First-principles data

Crystal	Space group	System	Method	Remark	Result
SrTeF6	C2/m	-	GGA-PBEsol	-	min. optical phonon freq. at Γ (imag. as negative) 15.32 cm-1
ZnS	P3m1	Hf_Zn center (site 2 of 8), 1 in 24	r²SCAN+D3(BJ)-ATM	-	ΔE_sub 1.69 eV
YAlCO	R-3m	-	r²SCAN	-	a 3.459 Å; cell parameter along the c axis 30.95 Å
Y2GaTe	Cmcm	-	PET-OMat-S (machine-learned potential)	-	bulk elastic modulus 62 GPa
Ti7Cr6	R-3m	-	r²SCAN	-	density of electronic states g(E) within roughly 0.4 eV on either side of the Fermi level 1.167 states/eV per atom
CsRb2Ag3P2	R-3m	-	HSE	-	ρ_calc 4.748 g/cm^3; average nearest-neighbor distance ⟨d_NN⟩ 2.890 Å; a 6.250 Å; cell parameter along the c axis 21.38 Å; average distance between P and its 3 nearest neighbours 2.453 Å
Cs2MoF6	P-3m1	K_Cs center, 1 in 6	revPBE0	doubtful: the cells may differ in a second way, such as a distortion that only some of them made, so their differences needn't come from the stated change	calculated largest E_g near the Fermi energy 3.826 eV; calculated energy gap between occupied and unoccupied states 3.221 eV
Li2TiO3	C2/c	-	r²SCAN	-	calculated bandgap 2.93 eV
Pt4CuSn	C2/m	-	HSE12s	-	density of electronic states g(E) within roughly 0.2 eV on either side of the Fermi level 0.334 states/eV per atom
Al3PAsSb	C222	-	LDA	doubtful: it includes the strain energy of another functional's geometry	ΔH_f -0.40 eV/atom
NiCuAl4	P-3m1	neutral V_Al center (12-fold site), 24-atom cell, from the pure elements	LDA	doubtful: it includes the strain energy of another functional's geometry	E_f 1.54 eV
(1 1 0) Ti4MnRh3 surface	P4/mmm	6.3 Å film	HSE	-	density of electronic states g(E) within roughly 0.2 eV on either side of the Fermi level 0.471 states/eV per atom